DFT results

formula, space group, case, theory, remark, result
isolated Mg atom dissolved in compacted a-SiO2, -, Fermi level at the middle of the band gap, DD-PBE0 on r2SCAN geometries, not checked against measurements; the glass is a bond-switching model, thermodynamically stable charge state 2 e
copper interstitial in amorphous Y2O3, -, Fermi level at the middle of the band gap, DD-PBE0 on r2SCAN geometries, not checked against measurements; a learned potential made the glass, thermodynamically stable charge state 1 e
one extra Rh atom in organosilicate glass (SiCOH) with a 1:1 methyl:Si ratio, -, Fermi level at the middle of the band gap, r2SCAN+rVV10 on r2SCAN geometries, not checked against measurements; the glass is a bond-switching model, thermodynamically stable charge state 0.00 e
Ge, Fd-3m, "interstitial Ge at the 30° Shockley partial, Burgers vector 1/6⟨112⟩, line along ⟨110⟩, glide plane (111), core structure: glide set, with its core atoms paired along the line, one defect per 16.1 Å of line", HSE06 on r2SCAN geometries, not checked against measurements; an electronic state is unsure, "ground-state charge of the core-segregated defect with EF at the middle of the band gap 0.00 e; most stable charge state in the bulk with the Fermi level at mid-gap 0.00 e; charge transition level ε(+2/0) in the bulk, relative to the VBM 0.34 eV"
an extra Sb atom in amorphous Si3N4, -, Fermi level at mid-gap, r2SCAN+rVV10 on r2SCAN geometries, not checked against measurements; a learned potential made the glass; the guest binds to a flaw of the glass in some cells, thermodynamically stable charge state 0.00 e
nickel interstitial in amorphous Si3N4, -, Fermi level at the middle of the band gap, PBEsol on r2SCAN geometries, not checked against measurements; a learned potential made the glass; the guest binds to a flaw of the glass in some cells; this method may prefer other sites, thermodynamically stable charge state 0.00 e
isolated Na atom dissolved interstitially in a-C:H (H atomic fraction 36%), -, Fermi level at the middle of the band gap, r2SCAN+rVV10 on r2SCAN geometries, not checked against measurements; the glass is a bond-switching model, thermodynamically stable charge state 1 e
"an extra La atom in hydrogenated amorphous silicon, with 10% H", -, Fermi level at mid-gap, PBEsol on r2SCAN geometries, not checked against measurements; a learned potential made the glass, thermodynamically stable charge state 1 e
magnesium interstitial in amorphous MgAl2O4, -, Fermi level at the middle of the band gap, PBEsol on r2SCAN geometries, not checked against measurements; a learned potential made the glass, thermodynamically stable charge state 2 e
aluminum interstitial in amorphous MgSiO3, -, Fermi level at the middle of the band gap, DFT (r2SCAN), not checked against measurements; a learned potential made the glass, thermodynamically stable charge state 3 e
cobalt interstitial in amorphous InGaZnO4, -, Fermi level at the middle of the band gap, HSE06 on r2SCAN geometries, not checked against measurements; a learned potential made the glass, thermodynamically stable charge state 2 e
Si, Fd-3m, "interstitial La at the 30° Shockley partial, Burgers vector 1/6⟨112⟩, line along ⟨110⟩, glide plane (111), core structure: glide set, with its core atoms paired along the line, one defect per 15.4 Å of line", HSE06 on r2SCAN geometries, not checked against measurements, "ground-state charge of the core-segregated defect with EF at the middle of the band gap 1 e; most stable charge state in the bulk with the Fermi level at mid-gap 1 e; +3/+2 charge-state transition energy at the dislocation core, referenced to the bulk valence band edge 0.34 eV; +2/+1 charge-state transition energy at the dislocation core, referenced to the bulk valence band edge 0.42 eV; charge transition level ε(+3/+1) in the bulk, relative to the VBM 0.13 eV; charge transition level ε(+1/0) in the bulk, relative to the VBM 0.67 eV"
an extra Li atom in amorphous SiO2 with one OH group to six Si, -, Fermi level at mid-gap, DFT (r2SCAN), not checked against measurements; the glass is a bond-switching model, thermodynamically stable charge state 1 e
an extra Ca atom in organosilicate glass (SiCOH) with CH2 as a quarter of its bridges, -, Fermi level at mid-gap, PBEsol on r2SCAN geometries, not checked against measurements; the glass is a bond-switching model, thermodynamically stable charge state 2 e
indium interstitial in amorphous SiO2, -, Fermi level at the middle of the band gap, DD-PBE0 on r2SCAN geometries, not checked against measurements; a learned potential made the glass, thermodynamically stable charge state 1 e
aluminum interstitial in amorphous GeO2, -, Fermi level at the middle of the band gap, DFT (r2SCAN), not checked against measurements; a learned potential made the glass, thermodynamically stable charge state 1 e